Calculated properties

MnTe2Zr6 in #189, +3% equibiaxial strain in (10-10), other strain components zero by PET-OMat-S (machine-learned potential) → energy relative to the unstrained cell 25.29 meV/atom, mean in-plane stress, positive in tension 5.842 GPa